Relaxed structures from a DFT study of PCl3 adsorbed on bare cubic TaN(100), distorted

They can include metastable forms and reference structures, such as a clean host or a free molecule. Learned potentials proposed many of the starting structures, and made any amorphous part.

A slab (Cl3N48PTa48), relaxed in r2SCAN+rVV10 with the first 32 atoms held:
100
Lattice="12.4087 0 0 0 12.4087 0 0 0 26" pbc="T T F"
N 0 0 5
N 3.102 0 5
N 6.204 0 5
N 9.306 0 5
Ta 1.551 1.551 5
Ta 4.653 1.551 5
Ta 7.755 1.551 5
Ta 10.858 1.551 5
N 0 3.102 5
N 3.102 3.102 5
N 6.204 3.102 5
N 9.306 3.102 5
Ta 1.551 4.653 5
Ta 4.653 4.653 5
Ta 7.755 4.653 5
Ta 10.858 4.653 5
N 0 6.204 5
N 3.102 6.204 5
N 6.204 6.204 5
N 9.306 6.204 5
Ta 1.551 7.755 5
Ta 4.653 7.755 5
Ta 7.755 7.755 5
Ta 10.858 7.755 5
N 0 9.306 5
N 3.102 9.306 5
N 6.204 9.306 5
N 9.306 9.306 5
Ta 1.551 10.858 5
Ta 4.653 10.858 5
Ta 7.755 10.858 5
Ta 10.858 10.858 5
N 4.593 1.355 7.121
N 10.819 1.434 7.115
N 7.813 1.709 7.128
N 1.538 1.76 7.08
Ta 3.296 3.105 7.149
Ta 6.017 3.08 7.138
Ta 9.436 3.195 7.113
N 1.554 4.467 7.109
N 7.659 4.514 7.061
N 4.628 4.805 7.128
N 10.951 4.851 7.113
Ta 2.907 6.193 7.135
N 4.62 7.575 7.085
N 10.843 7.602 7.122
N 1.617 7.963 7.099
Ta 3.33 9.32 7.131
Ta 9.441 9.319 7.101
N 1.596 10.691 7.109
N 7.74 10.675 7.135
N 4.625 11.044 7.102
Ta 9.173 12.365 7.113
Ta 0.158 0.018 7.222
Ta 2.901 0.021 7.164
Ta 9.205 6.112 7.176
Ta 0.191 6.215 7.21
N 7.782 7.823 7.167
Ta 6.069 9.263 7.178
Ta 12.329 9.32 7.228
N 10.876 11.034 7.165
Ta 6.295 12.407 7.232
Ta 12.279 3.162 7.311
Ta 6.241 6.214 7.409
Ta 4.779 1.426 9.221
Ta 7.625 1.414 9.223
Ta 1.507 1.485 9.187
Ta 10.935 1.665 9.21
Ta 7.881 4.678 9.226
Ta 1.433 7.849 9.213
Ta 10.97 7.888 9.227
Ta 1.429 10.785 9.233
Ta 4.763 10.971 9.214
Ta 7.638 10.973 9.234
N 9.295 3.016 9.35
N 3.184 3.112 9.274
N 3.09 6.245 9.298
N 9.373 6.288 9.328
Ta 4.719 7.729 9.314
N 3.117 9.338 9.325
N 9.307 9.323 9.285
Ta 10.984 10.76 9.251
N 6.213 3.015 9.373
Ta 1.512 4.65 9.385
Ta 10.963 4.614 9.412
Ta 4.859 4.779 9.438
N 3.062 12.381 9.444
N 9.312 12.397 9.362
N 12.385 6.253 9.474
N 6.228 9.356 9.46
N 12.358 0.009 9.572
N 0.103 3.043 9.597
Ta 7.671 7.653 9.556
N 0.029 9.316 9.907
N 6.201 12.397 9.941
N 5.697 6.733 10.618
P 6.407 5.303 11.236
Cl 10.681 4.559 11.749
Cl 1.832 4.729 11.724
Cl 8.156 8.036 11.836

A slab (Cl3N48PTa48), relaxed in r2SCAN+rVV10 with the first 32 atoms held:
100
Lattice="12.4087 0 0 0 12.4087 0 0 0 26" pbc="T T F"
N 0 0 5
N 3.102 0 5
N 6.204 0 5
N 9.306 0 5
Ta 1.551 1.551 5
Ta 4.653 1.551 5
Ta 7.755 1.551 5
Ta 10.858 1.551 5
N 0 3.102 5
N 3.102 3.102 5
N 6.204 3.102 5
N 9.306 3.102 5
Ta 1.551 4.653 5
Ta 4.653 4.653 5
Ta 7.755 4.653 5
Ta 10.858 4.653 5
N 0 6.204 5
N 3.102 6.204 5
N 6.204 6.204 5
N 9.306 6.204 5
Ta 1.551 7.755 5
Ta 4.653 7.755 5
Ta 7.755 7.755 5
Ta 10.858 7.755 5
N 0 9.306 5
N 3.102 9.306 5
N 6.204 9.306 5
N 9.306 9.306 5
Ta 1.551 10.858 5
Ta 4.653 10.858 5
Ta 7.755 10.858 5
Ta 10.858 10.858 5
Ta 9.138 0.01 7.128
N 4.668 1.342 7.113
N 10.875 1.373 7.144
N 1.605 1.718 7.116
N 7.739 1.717 7.132
Ta 3.301 3.088 7.114
Ta 9.477 3.072 7.107
N 1.633 4.511 7.095
N 7.772 4.461 7.119
N 4.645 4.84 7.099
N 10.834 4.815 7.126
Ta 9.126 6.201 7.121
Ta 2.946 6.274 7.089
N 10.845 7.561 7.122
N 7.78 7.927 7.112
Ta 3.298 9.303 7.108
Ta 9.488 9.309 7.121
N 1.538 10.662 7.087
N 7.8 10.695 7.117
N 10.855 11.038 7.121
Ta 2.925 12.382 7.134
Ta 0.145 0.001 7.224
Ta 6.066 3.1 7.237
Ta 12.345 3.11 7.215
Ta 0.147 6.214 7.244
N 4.675 7.638 7.158
N 1.551 7.943 7.194
Ta 6.086 9.322 7.163
N 4.649 11.023 7.16
Ta 6.332 6.247 7.261
Ta 12.294 9.279 7.274
Ta 6.335 12.355 7.314
Ta 7.694 1.493 9.227
Ta 1.438 1.642 9.23
Ta 4.709 1.617 9.208
Ta 11.002 1.659 9.241
Ta 1.432 4.618 9.214
Ta 4.752 4.604 9.197
Ta 10.972 4.574 9.225
Ta 7.65 4.725 9.202
N 3.096 6.112 9.183
Ta 10.936 7.838 9.225
N 3.143 9.368 9.214
Ta 10.966 10.816 9.214
Ta 1.511 10.941 9.189
N 3.074 0.071 9.314
N 9.373 0.051 9.301
N 9.328 6.188 9.29
N 9.338 9.312 9.314
N 3.114 3.114 9.406
N 9.33 3.112 9.357
Ta 1.469 7.739 9.438
Ta 7.61 7.653 9.381
N 6.15 9.25 9.406
Ta 4.8 10.875 9.417
Ta 7.719 10.955 9.389
N 6.016 6.242 9.535
N 12.388 0.029 9.621
N 6.152 0.099 9.609
N 6.27 3.09 9.641
N 12.35 6.201 9.612
N 0.066 9.339 9.671
N 0.018 3.13 9.91
Ta 4.321 7.68 9.893
Cl 7.792 7.494 11.736
P 2.907 7.616 11.686
Cl 4.431 10.94 11.733
Cl 7.989 11.039 11.726

A slab (Cl3N48PTa48), relaxed in r2SCAN+rVV10 with the first 32 atoms held:
100
Lattice="12.4087 0 0 0 12.4087 0 0 0 26" pbc="T T F"
N 0 0 5
N 3.102 0 5
N 6.204 0 5
N 9.306 0 5
Ta 1.551 1.551 5
Ta 4.653 1.551 5
Ta 7.755 1.551 5
Ta 10.858 1.551 5
N 0 3.102 5
N 3.102 3.102 5
N 6.204 3.102 5
N 9.306 3.102 5
Ta 1.551 4.653 5
Ta 4.653 4.653 5
Ta 7.755 4.653 5
Ta 10.858 4.653 5
N 0 6.204 5
N 3.102 6.204 5
N 6.204 6.204 5
N 9.306 6.204 5
Ta 1.551 7.755 5
Ta 4.653 7.755 5
Ta 7.755 7.755 5
Ta 10.858 7.755 5
N 0 9.306 5
N 3.102 9.306 5
N 6.204 9.306 5
N 9.306 9.306 5
Ta 1.551 10.858 5
Ta 4.653 10.858 5
Ta 7.755 10.858 5
Ta 10.858 10.858 5
Ta 2.92 0.014 7.146
Ta 9.121 0.014 7.134
N 4.637 1.386 7.12
N 10.821 1.41 7.095
N 1.592 1.745 7.097
N 7.725 1.736 7.115
Ta 3.298 3.117 7.134
Ta 9.457 3.146 7.096
N 1.577 4.487 7.136
N 4.64 4.864 7.101
Ta 9.2 6.117 7.096
Ta 2.915 6.221 7.129
N 4.625 7.581 7.109
N 10.848 7.579 7.09
N 7.818 7.904 7.096
N 1.556 7.961 7.099
Ta 3.285 9.313 7.14
Ta 9.516 9.316 7.12
N 1.547 10.691 7.135
N 7.776 10.672 7.113
N 4.617 11.033 7.108
N 10.833 11.053 7.105
Ta 0.093 0.013 7.223
Ta 12.297 3.119 7.17
N 10.899 4.772 7.186
Ta 6.058 9.288 7.188
Ta 12.253 9.299 7.238
Ta 6.301 12.404 7.218
Ta 6.075 3.14 7.278
N 7.738 4.492 7.262
Ta 0.12 6.194 7.269
Ta 6.326 6.224 7.291
Ta 7.668 1.44 9.225
Ta 1.495 1.456 9.212
Ta 4.769 1.466 9.233
Ta 10.985 1.454 9.202
N 9.331 2.966 9.182
Ta 4.682 4.527 9.219
N 9.298 6.282 9.238
Ta 7.647 7.649 9.198
Ta 1.458 7.671 9.195
Ta 1.466 10.946 9.238
Ta 4.783 10.889 9.212
Ta 7.678 10.931 9.211
Ta 10.975 10.9 9.22
N 3.114 3.039 9.339
N 3.092 6.172 9.299
N 3.111 9.331 9.275
N 9.3 9.352 9.261
N 12.326 3.116 9.426
Ta 1.4 4.736 9.385
Ta 4.721 7.727 9.373
Ta 10.968 7.827 9.382
N 3.117 12.389 9.431
N 9.308 12.386 9.423
Ta 7.68 4.674 9.492
N 12.24 6.143 9.517
N 6.274 9.309 9.503
N 0.109 9.36 9.537
N 6.246 3.055 9.634
N 6.14 6.122 9.635
Ta 10.556 4.623 9.827
N 0.018 0 9.858
N 6.205 12.382 9.855
P 9.175 4.566 11.656
Cl 1.58 4.687 11.744
Cl 4.485 7.841 11.729
Cl 10.751 8.053 11.731

A slab (Cl3N48PTa48), relaxed in r2SCAN+rVV10 with the first 32 atoms held:
100
Lattice="12.4087 0 0 0 12.4087 0 0 0 26" pbc="T T F"
N 0 0 5
N 3.102 0 5
N 6.204 0 5
N 9.306 0 5
Ta 1.551 1.551 5
Ta 4.653 1.551 5
Ta 7.755 1.551 5
Ta 10.858 1.551 5
N 0 3.102 5
N 3.102 3.102 5
N 6.204 3.102 5
N 9.306 3.102 5
Ta 1.551 4.653 5
Ta 4.653 4.653 5
Ta 7.755 4.653 5
Ta 10.858 4.653 5
N 0 6.204 5
N 3.102 6.204 5
N 6.204 6.204 5
N 9.306 6.204 5
Ta 1.551 7.755 5
Ta 4.653 7.755 5
Ta 7.755 7.755 5
Ta 10.858 7.755 5
N 0 9.306 5
N 3.102 9.306 5
N 6.204 9.306 5
N 9.306 9.306 5
Ta 1.551 10.858 5
Ta 4.653 10.858 5
Ta 7.755 10.858 5
Ta 10.858 10.858 5
Ta 2.923 0.007 7.127
N 4.642 1.372 7.14
N 10.848 1.369 7.097
N 1.558 1.75 7.098
N 7.824 1.7 7.114
Ta 3.274 3.11 7.114
Ta 9.492 3.118 7.136
N 1.554 4.483 7.142
N 7.782 4.479 7.106
N 4.665 4.822 7.131
N 10.861 4.863 7.119
Ta 2.94 6.207 7.132
Ta 9.107 6.21 7.143
N 4.644 7.584 7.126
N 10.828 7.56 7.111
N 1.588 7.917 7.123
N 7.765 7.959 7.09
Ta 3.273 9.296 7.127
Ta 9.516 9.325 7.108
N 1.557 10.685 7.104
N 7.757 10.663 7.112
N 4.638 11.042 7.115
N 10.889 10.992 7.137
Ta 9.157 12.368 7.115
Ta 6.125 3.083 7.222
Ta 12.27 3.11 7.236
Ta 6.341 6.227 7.209
Ta 12.282 9.289 7.177
Ta 0.145 12.378 7.23
Ta 6.35 12.406 7.238
Ta 0.148 6.232 7.286
Ta 6.058 9.297 7.28
Ta 1.477 1.518 9.183
Ta 4.771 1.619 9.239
Ta 7.642 1.607 9.228
Ta 10.941 1.577 9.202
Ta 4.778 4.508 9.24
Ta 7.652 4.535 9.218
Ta 10.883 4.596 9.21
Ta 1.442 4.726 9.235
Ta 7.674 7.691 9.188
Ta 10.983 7.804 9.211
N 9.33 9.277 9.242
Ta 4.75 10.761 9.22
Ta 7.72 10.893 9.235
N 3.145 0.029 9.289
N 9.296 0.029 9.283
N 3.118 6.164 9.313
N 3.106 9.302 9.305
N 3.108 3.093 9.374
N 9.268 6.173 9.36
Ta 1.474 7.656 9.401
Ta 4.757 7.83 9.415
N 12.387 9.393 9.401
Ta 1.469 10.957 9.389
N 9.317 3.077 9.455
N 6.189 6.132 9.494
N 12.295 12.393 9.49
N 0.033 3.113 9.643
N 12.27 6.146 9.594
N 6.337 9.331 9.597
N 6.173 12.403 9.6
N 6.221 3.077 9.92
Ta 10.718 10.872 9.905
Cl 1.39 7.611 11.741
Cl 1.728 11.117 11.718
Cl 4.782 7.807 11.767
P 10.121 10.778 12.028

A slab (Cl3N48PTa48), relaxed in r2SCAN+rVV10 with the first 32 atoms held:
100
Lattice="12.4087 0 0 0 12.4087 0 0 0 26" pbc="T T F"
N 0 0 5
N 3.102 0 5
N 6.204 0 5
N 9.306 0 5
Ta 1.551 1.551 5
Ta 4.653 1.551 5
Ta 7.755 1.551 5
Ta 10.858 1.551 5
N 0 3.102 5
N 3.102 3.102 5
N 6.204 3.102 5
N 9.306 3.102 5
Ta 1.551 4.653 5
Ta 4.653 4.653 5
Ta 7.755 4.653 5
Ta 10.858 4.653 5
N 0 6.204 5
N 3.102 6.204 5
N 6.204 6.204 5
N 9.306 6.204 5
Ta 1.551 7.755 5
Ta 4.653 7.755 5
Ta 7.755 7.755 5
Ta 10.858 7.755 5
N 0 9.306 5
N 3.102 9.306 5
N 6.204 9.306 5
N 9.306 9.306 5
Ta 1.551 10.858 5
Ta 4.653 10.858 5
Ta 7.755 10.858 5
Ta 10.858 10.858 5
N 4.612 1.366 7.109
N 10.853 1.39 7.142
N 1.614 1.741 7.105
N 7.78 1.71 7.139
Ta 3.323 3.112 7.138
Ta 9.462 3.123 7.104
N 1.606 4.484 7.115
N 7.763 4.492 7.142
N 10.872 4.831 7.147
N 4.655 4.864 7.101
Ta 2.92 6.227 7.142
Ta 9.149 6.2 7.134
N 4.665 7.551 7.109
N 10.861 7.584 7.085
N 7.759 7.905 7.117
N 1.539 7.962 7.082
Ta 3.296 9.285 7.13
Ta 9.466 9.305 7.129
N 1.556 10.649 7.079
N 7.747 10.684 7.119
N 4.616 11.021 7.112
N 10.865 11.023 7.1
Ta 9.183 12.377 7.123
Ta 6.071 3.116 7.19
Ta 12.329 3.111 7.227
Ta 0.147 6.219 7.234
Ta 6.059 9.284 7.18
Ta 0.146 12.392 7.214
Ta 2.906 12.395 7.17
Ta 6.301 12.406 7.231
Ta 6.37 6.207 7.328
Ta 12.217 9.322 7.255
Ta 4.761 1.433 9.224
Ta 7.629 1.433 9.246
Ta 1.454 1.632 9.218
Ta 10.989 1.666 9.237
Ta 10.99 4.542 9.244
Ta 1.445 4.579 9.229
Ta 4.718 4.637 9.195
Ta 1.519 7.686 9.177
Ta 4.742 7.741 9.199
Ta 1.488 10.921 9.199
Ta 4.768 10.964 9.219
Ta 7.647 10.977 9.239
N 9.333 3.083 9.303
N 9.352 6.195 9.32
Ta 10.949 7.863 9.298
N 3.16 9.311 9.342
N 9.251 9.294 9.265
N 3.075 0.024 9.443
N 9.297 0.024 9.363
N 3.14 3.087 9.383
Ta 7.699 4.741 9.412
N 3.075 6.172 9.414
Ta 7.681 7.666 9.414
N 6.191 9.34 9.429
N 12.382 0.031 9.53
N 6.207 3.065 9.464
N 12.396 6.184 9.549
N 0.158 9.305 9.464
Ta 10.919 10.785 9.519
N 6.09 6.171 9.647
N 6.194 0 9.934
N 0.039 3.097 9.898
Cl 7.901 4.488 11.755
Cl 7.644 7.917 11.752
Cl 11.018 8.174 11.805
P 10.884 10.4 11.884

A slab (Cl3N48PTa48), relaxed in r2SCAN+rVV10 with the first 32 atoms held:
100
Lattice="12.4087 0 0 0 12.4087 0 0 0 26" pbc="T T F"
N 0 0 5
N 3.102 0 5
N 6.204 0 5
N 9.306 0 5
Ta 1.551 1.551 5
Ta 4.653 1.551 5
Ta 7.755 1.551 5
Ta 10.858 1.551 5
N 0 3.102 5
N 3.102 3.102 5
N 6.204 3.102 5
N 9.306 3.102 5
Ta 1.551 4.653 5
Ta 4.653 4.653 5
Ta 7.755 4.653 5
Ta 10.858 4.653 5
N 0 6.204 5
N 3.102 6.204 5
N 6.204 6.204 5
N 9.306 6.204 5
Ta 1.551 7.755 5
Ta 4.653 7.755 5
Ta 7.755 7.755 5
Ta 10.858 7.755 5
N 0 9.306 5
N 3.102 9.306 5
N 6.204 9.306 5
N 9.306 9.306 5
Ta 1.551 10.858 5
Ta 4.653 10.858 5
Ta 7.755 10.858 5
Ta 10.858 10.858 5
N 4.57 1.408 7.095
N 10.84 1.359 7.12
N 1.558 1.739 7.098
N 7.778 1.711 7.126
Ta 9.485 3.099 7.12
Ta 3.258 3.17 7.088
N 7.767 4.459 7.122
N 10.831 4.825 7.112
Ta 2.905 6.203 7.108
Ta 9.124 6.207 7.121
N 4.666 7.56 7.087
N 10.811 7.594 7.117
N 7.757 7.936 7.121
Ta 3.278 9.279 7.134
Ta 9.473 9.317 7.128
N 1.535 10.649 7.112
N 7.736 10.679 7.144
N 4.598 11.024 7.115
N 10.874 11.023 7.132
Ta 2.902 12.395 7.114
Ta 9.136 12.378 7.107
Ta 6.267 0.008 7.215
Ta 6.056 3.111 7.244
N 1.528 4.537 7.154
N 4.651 4.84 7.195
Ta 0.116 6.221 7.163
N 1.553 7.921 7.16
Ta 6.058 9.307 7.224
Ta 0.138 12.407 7.237
Ta 12.28 3.146 7.261
Ta 6.317 6.177 7.274
Ta 12.277 9.253 7.315
Ta 1.452 1.503 9.197
Ta 4.772 1.516 9.214
Ta 7.64 1.47 9.226
Ta 10.963 1.624 9.203
N 3.107 3.012 9.183
Ta 7.676 4.735 9.226
N 3.06 6.263 9.214
Ta 7.645 7.713 9.214
Ta 4.692 7.838 9.189
Ta 10.918 10.799 9.227
Ta 1.495 10.923 9.208
Ta 4.765 10.95 9.23
Ta 7.61 10.966 9.241
N 9.285 3.086 9.289
N 9.274 6.21 9.314
N 3.13 9.377 9.314
N 9.238 9.357 9.301
N 3.089 0.013 9.406
N 9.283 0.009 9.357
Ta 4.737 4.637 9.438
Ta 11.004 4.55 9.381
N 0.053 6.149 9.406
Ta 1.403 7.773 9.417
Ta 10.892 7.853 9.389
N 0.188 3.14 9.535
N 6.263 3.098 9.613
N 6.223 9.335 9.62
N 0.051 9.406 9.61
N 12.343 12.396 9.64
N 6.138 6.236 9.673
N 6.185 0.027 9.912
Ta 1.884 4.577 9.896
Cl 10.823 4.39 11.736
P 3.298 4.513 11.689
Cl 1.772 7.837 11.733
Cl 10.622 7.936 11.726

A slab (Cl3N48PTa48), relaxed in r2SCAN+rVV10 with the first 32 atoms held:
100
Lattice="12.4087 0 0 0 12.4087 0 0 0 26" pbc="T T F"
N 0 0 5
N 3.102 0 5
N 6.204 0 5
N 9.306 0 5
Ta 1.551 1.551 5
Ta 4.653 1.551 5
Ta 7.755 1.551 5
Ta 10.858 1.551 5
N 0 3.102 5
N 3.102 3.102 5
N 6.204 3.102 5
N 9.306 3.102 5
Ta 1.551 4.653 5
Ta 4.653 4.653 5
Ta 7.755 4.653 5
Ta 10.858 4.653 5
N 0 6.204 5
N 3.102 6.204 5
N 6.204 6.204 5
N 9.306 6.204 5
Ta 1.551 7.755 5
Ta 4.653 7.755 5
Ta 7.755 7.755 5
Ta 10.858 7.755 5
N 0 9.306 5
N 3.102 9.306 5
N 6.204 9.306 5
N 9.306 9.306 5
Ta 1.551 10.858 5
Ta 4.653 10.858 5
Ta 7.755 10.858 5
Ta 10.858 10.858 5
Ta 2.982 0.017 7.126
Ta 9.105 0.013 7.133
N 4.676 1.423 7.134
N 10.848 1.353 7.103
N 1.564 1.72 7.134
N 7.759 1.737 7.125
Ta 3.298 3.099 7.103
Ta 9.492 3.098 7.121
N 1.54 4.465 7.121
N 7.79 4.483 7.104
N 4.632 4.838 7.098
N 10.84 4.819 7.123
Ta 2.92 6.197 7.143
N 4.631 7.571 7.12
N 10.854 7.583 7.104
N 1.56 7.941 7.111
N 7.747 7.939 7.123
Ta 3.293 9.314 7.138
Ta 9.489 9.289 7.133
N 1.592 10.699 7.117
N 7.781 10.656 7.104
N 4.654 11.035 7.083
N 10.823 11.054 7.11
Ta 6.333 0.01 7.241
Ta 6.061 3.098 7.164
Ta 12.28 3.087 7.247
Ta 0.107 6.201 7.221
Ta 9.145 6.216 7.157
Ta 6.04 9.32 7.228
Ta 12.283 9.338 7.195
Ta 6.312 6.205 7.256
Ta 0.16 12.388 7.282
Ta 10.905 1.645 9.198
N 3.083 3.163 9.21
Ta 1.458 4.74 9.229
Ta 4.745 4.7 9.209
Ta 7.71 4.743 9.208
Ta 10.97 4.718 9.229
Ta 1.475 7.659 9.219
Ta 4.759 7.735 9.224
Ta 7.707 7.664 9.226
Ta 10.965 7.686 9.208
Ta 10.945 10.842 9.195
Ta 7.651 10.93 9.192
N 3.107 0.004 9.313
Ta 1.469 1.483 9.268
N 9.327 3.15 9.323
N 3.1 9.275 9.29
N 9.346 9.303 9.338
N 9.309 12.403 9.316
Ta 7.646 1.473 9.38
N 6.183 3.095 9.402
N 3.103 6.21 9.438
Ta 4.767 10.83 9.402
Ta 1.444 10.938 9.405
N 6.08 0.08 9.482
N 9.322 6.203 9.481
N 6.313 9.246 9.49
N 0.017 9.262 9.489
N 12.277 0.065 9.599
N 0.046 3.127 9.61
N 6.205 6.207 9.77
Ta 4.48 1.632 9.882
N 12.407 6.214 9.851
Cl 7.91 1.51 11.727
Cl 4.827 10.575 11.738
Cl 1.446 10.953 11.755
P 3.869 1.862 11.989

A slab (Cl3N48PTa48), relaxed in r2SCAN+rVV10 with the first 32 atoms held:
100
Lattice="12.4087 0 0 0 12.4087 0 0 0 26" pbc="T T F"
N 0 0 5
N 3.102 0 5
N 6.204 0 5
N 9.306 0 5
Ta 1.551 1.551 5
Ta 4.653 1.551 5
Ta 7.755 1.551 5
Ta 10.858 1.551 5
N 0 3.102 5
N 3.102 3.102 5
N 6.204 3.102 5
N 9.306 3.102 5
Ta 1.551 4.653 5
Ta 4.653 4.653 5
Ta 7.755 4.653 5
Ta 10.858 4.653 5
N 0 6.204 5
N 3.102 6.204 5
N 6.204 6.204 5
N 9.306 6.204 5
Ta 1.551 7.755 5
Ta 4.653 7.755 5
Ta 7.755 7.755 5
Ta 10.858 7.755 5
N 0 9.306 5
N 3.102 9.306 5
N 6.204 9.306 5
N 9.306 9.306 5
Ta 1.551 10.858 5
Ta 4.653 10.858 5
Ta 7.755 10.858 5
Ta 10.858 10.858 5
N 4.634 1.357 7.11
N 10.77 1.395 7.096
N 1.582 1.706 7.135
N 7.759 1.73 7.094
Ta 3.283 3.099 7.133
Ta 9.463 3.155 7.087
N 1.558 4.45 7.12
N 4.625 4.826 7.112
Ta 2.9 6.201 7.106
Ta 9.114 6.193 7.11
N 10.874 7.541 7.079
N 4.6 7.587 7.085
N 1.545 7.923 7.137
N 7.76 7.911 7.147
Ta 3.239 9.324 7.143
Ta 9.486 9.268 7.143
N 7.747 10.639 7.114
N 1.514 10.677 7.141
N 4.67 11.017 7.148
N 10.806 11.016 7.109
Ta 2.938 12.37 7.106
Ta 9.102 12.383 7.125
Ta 0.065 0.009 7.216
Ta 12.256 3.099 7.241
N 7.739 4.526 7.163
N 10.86 4.828 7.189
Ta 6.335 6.197 7.156
Ta 12.26 9.28 7.227
Ta 6.335 12.4 7.231
Ta 6.076 3.143 7.258
Ta 0.132 6.184 7.297
Ta 6.091 9.268 7.289
Ta 1.429 1.468 9.236
Ta 7.654 1.499 9.198
Ta 10.972 1.504 9.216
Ta 4.751 1.62 9.193
N 9.302 3.008 9.18
Ta 1.487 4.75 9.224
N 9.246 6.263 9.217
Ta 10.883 7.833 9.184
Ta 4.692 7.869 9.192
Ta 4.715 10.846 9.236
Ta 7.681 10.907 9.216
Ta 1.406 10.989 9.246
Ta 10.96 10.975 9.227
N 3.091 3.091 9.308
N 3.119 6.212 9.274
N 3.084 9.359 9.341
N 9.321 9.374 9.327
N 3.084 0.018 9.372
N 9.281 0.011 9.416
Ta 4.793 4.588 9.367
Ta 10.935 4.626 9.42
N 6.25 6.17 9.387
Ta 1.444 7.687 9.399
Ta 7.595 7.796 9.403
N 6.372 3.139 9.543
N 0.003 9.359 9.532
N 0.056 3.1 9.6
N 12.293 6.206 9.626
N 6.185 9.399 9.649
N 6.144 12.407 9.67
N 12.385 0.026 9.932
Ta 8.074 4.573 9.896
P 9.485 4.497 11.686
Cl 4.632 4.614 11.731
Cl 7.852 7.819 11.746
Cl 1.701 7.678 11.755

A slab (Cl3N48PTa48), relaxed in r2SCAN+rVV10 with the first 32 atoms held:
100
Lattice="12.4087 0 0 0 12.4087 0 0 0 26" pbc="T T F"
N 0 0 5
N 3.102 0 5
N 6.204 0 5
N 9.306 0 5
Ta 1.551 1.551 5
Ta 4.653 1.551 5
Ta 7.755 1.551 5
Ta 10.858 1.551 5
N 0 3.102 5
N 3.102 3.102 5
N 6.204 3.102 5
N 9.306 3.102 5
Ta 1.551 4.653 5
Ta 4.653 4.653 5
Ta 7.755 4.653 5
Ta 10.858 4.653 5
N 0 6.204 5
N 3.102 6.204 5
N 6.204 6.204 5
N 9.306 6.204 5
Ta 1.551 7.755 5
Ta 4.653 7.755 5
Ta 7.755 7.755 5
Ta 10.858 7.755 5
N 0 9.306 5
N 3.102 9.306 5
N 6.204 9.306 5
N 9.306 9.306 5
Ta 1.551 10.858 5
Ta 4.653 10.858 5
Ta 7.755 10.858 5
Ta 10.858 10.858 5
N 4.672 1.391 7.108
N 10.805 1.376 7.132
N 7.793 1.759 7.115
Ta 3.262 3.081 7.114
Ta 9.526 3.109 7.14
Ta 12.256 3.075 7.135
N 1.558 4.494 7.105
N 7.781 4.469 7.118
N 4.627 4.83 7.131
N 10.837 4.833 7.107
Ta 2.938 6.226 7.116
Ta 9.129 6.219 7.149
N 4.644 7.606 7.113
N 10.816 7.591 7.114
N 7.745 7.946 7.101
N 1.565 7.95 7.138
Ta 3.26 9.35 7.111
Ta 9.479 9.307 7.123
N 1.509 10.725 7.075
N 7.753 10.666 7.103
N 4.697 11.045 7.106
N 10.838 11.036 7.076
Ta 9.114 12.396 7.148
Ta 6.372 0.004 7.248
N 1.567 1.673 7.153
Ta 0.087 6.23 7.228
Ta 6.35 6.2 7.231
Ta 12.254 9.316 7.201
Ta 2.986 12.384 7.153
Ta 6.068 3.098 7.276
Ta 6.063 9.358 7.287
Ta 0.063 0.032 7.369
Ta 7.682 1.511 9.207
Ta 4.751 4.582 9.222
Ta 7.685 4.685 9.212
Ta 1.442 4.817 9.204
Ta 10.963 4.813 9.205
Ta 1.431 7.671 9.237
Ta 7.689 7.689 9.199
Ta 10.964 7.669 9.227
Ta 4.723 7.816 9.204
Ta 10.897 10.839 9.243
Ta 1.554 10.87 9.241
N 3.113 0.047 9.345
N 3.043 3.137 9.285
N 9.366 3.112 9.303
N 0.013 3.25 9.335
N 3.08 9.235 9.309
N 9.311 9.248 9.294
N 9.32 0.05 9.366
Ta 1.46 1.486 9.403
Ta 10.969 1.492 9.375
Ta 4.714 1.662 9.402
N 3.118 6.213 9.378
Ta 4.715 10.798 9.405
Ta 7.717 10.864 9.387
N 6.143 0.015 9.49
N 9.267 6.206 9.482
N 0.016 9.239 9.506
N 6.33 3.128 9.612
N 6.153 6.195 9.632
N 6.286 9.258 9.559
N 0.005 6.222 9.929
N 0.003 1.188 10.776
P 0.02 11.875 10.911
Cl 4.442 10.627 11.733
Cl 7.996 10.929 11.731
Cl 4.497 1.841 11.755
